DFT results

compound  space group  theory  remark  E_mix (ref. PdAl and PdMg, both Pm-3m) [meV/atom]
Pd2MgAl  P4/mmm, #123  AM05  doubtful: it includes the strain energy of another functional's geometry  -21.18